DFT results

Task: estimate the LDA result for Cu$_{4}$ScGa$_{3}$O$_{8}$ [#164].
Answer: volume 11.1 Å³ per atom

Q: What does r2SCAN+rVV10 give for AsScSeTe2 [R3m]?
A: The volume is 26.5 Å³ per atom.

Q: What does PET-OMat-S (machine-learned potential) give for GeSi$_{2}$N$_{4}$ [#6]?
A: The volume is 11.3 Å³ per atom.

Task: estimate the PBEsol result for YSc5N6 [Pmmm] (-0.8% biaxial strain in the (001) plane).
Answer: volume 11.6 Å³ per atom